Computed values

Crystal	Symmetry	Case	Method	Remark	Spin density integrated over the atom's Voronoi cell [electrons]
diamond cubic Si	Fd-3m	Ge on Si's site next to Zn on Si's site, charge +1, spin 3/2, about C3v symmetry, nucleus: Ge with 3 Si at 2.39 Å and 1 Zn at 2.49 Å, part of the defect, 2.49 Å from the atom with the most spin	DD-PBE0 on HSE06 geometries	the ground state is unsure; probably depends on the cell's size; sensitive to the k-mesh	0.219